tetragonal HfGeTe (space group P4/nmm, no. 129) | r2SCAN with spin–orbit coupling (remark: The undoped crystal's own electrons and holes change the coefficient by 10 μV/K or more up to 10²¹ per cm³ at 300 K, up to 10²¹ at 600 K and up to 10²¹ at 900 K, and the second set's often at heavier doping and lower temperature too. Those values, of which some even have their sign reversed, hang on the overlap, and on giving electrons and holes the same relaxation time. r2SCAN can close a real gap. HSE06 gives these bands no gap) | intrinsic S at T = 300 K (DOS scattering model): 6 uV/K | intrinsic S at T = 600 K (DOS scattering model): 11 uV/K
tetragonal LaAgSb2 (space group P4/nmm, no. 129) | r2SCAN with spin–orbit coupling (remark: The undoped crystal's own electrons and holes change the coefficient by 10 μV/K or more up to 10²¹ per cm³ at 300 K, up to 10²¹ at 600 K and up to 10²¹ at 900 K, and the second set's often at heavier doping and lower temperature too. Those values, of which some even have their sign reversed, hang on the overlap, and on giving electrons and holes the same relaxation time. r2SCAN can close a real gap) | intrinsic S at T = 300 K (DOS scattering model): -34 uV/K | intrinsic S at T = 600 K (DOS scattering model): -51 uV/K
monoclinic Sr3P14 (space group P21/c, no. 14) | r2SCAN with spin–orbit coupling | intrinsic S at T = 900 K (DOS scattering model): -800 uV/K
monoclinic FeTa2S6 (space group Cm, no. 8) | HSE06 with spin–orbit coupling | intrinsic S at T = 900 K (DOS scattering model): 163 uV/K
Ba5SrTe6 (space group C2/m) | HSE06 with spin–orbit coupling | intrinsic S at T = 900 K (DOS scattering model): -332 uV/K
Cu3GaAl2Se6 (space group C2) | HSE06 with spin–orbit coupling | intrinsic S at T = 900 K (DOS scattering model): -1040 uV/K
orthorhombic Sr3Al2Si2 (space group Immm, no. 71) | HSE06 with spin–orbit coupling | intrinsic S at T = 900 K (DOS scattering model): 0 uV/K
antiperovskite Ca3SnO (space group Pm-3m) | r2SCAN with spin–orbit coupling (remark: The undoped crystal's own electrons and holes change the coefficient by 10 μV/K or more up to 10¹⁸ per cm³ at 300 K, up to 10¹⁹ at 600 K and up to 10¹⁹ at 900 K, and the second set's often at heavier doping and lower temperature too. Those values hang on the gap, and on giving electrons and holes the same relaxation time. r2SCAN usually makes a gap too narrow. HSE06 gives these bands a gap of 0.23 eV) | intrinsic S at T = 300 K (DOS scattering model): 29 uV/K | intrinsic S at T = 600 K (DOS scattering model): 22 uV/K | intrinsic S at T = 900 K (DOS scattering model): 21 uV/K
orthorhombic zirconium diphosphide (ZrP2) (space group Pnma, no. 62) | HSE06 with spin–orbit coupling | intrinsic S at T = 300 K (DOS scattering model): 2 uV/K | intrinsic S at T = 600 K (DOS scattering model): 3 uV/K | intrinsic S at T = 900 K (DOS scattering model): 8 uV/K
tetragonal Ta3Ru5B2 (space group P4/mbm, no. 127) | r2SCAN with spin–orbit coupling (remark: The undoped crystal's own electrons and holes change the coefficient by 10 μV/K or more up to 10²¹ per cm³ at 300 K, up to 10²¹ at 600 K and up to 10²¹ at 900 K, and the second set's often at heavier doping and lower temperature too. Those values, of which some even have their sign reversed, hang on the overlap, and on giving electrons and holes the same relaxation time. r2SCAN can close a real gap. HSE06 gives these bands no gap) | intrinsic S at T = 300 K (DOS scattering model): -8 uV/K
orthorhombic SrYAgTe2Se (space group Cmcm, no. 63) | HSE06 with spin–orbit coupling | intrinsic S at T = 600 K (DOS scattering model): -48 uV/K
BaAl2Te4 (space group P4/nbm) | HSE06 with spin–orbit coupling | intrinsic S at T = 900 K (DOS scattering model): -1057 uV/K